tetragonal CaTi2O4 (#98) | r2SCAN meta-GGA | crystallographic density Dx: 4.07 g/cc | crystal binding energy relative to isolated atoms: 6.41 eV/atom
TiFe (P63/mmc) | r2SCAN meta-GGA | crystallographic density Dx: 6.14 g/cc | ΔE vs. competing phases: 87 meV atom⁻¹ | crystal binding energy relative to isolated atoms: 4.82 eV/atom | N(EF): 0.61 per eV per atom [observed: TiFe (CsCl type, Pm-3m): density 6.5 g/cm³]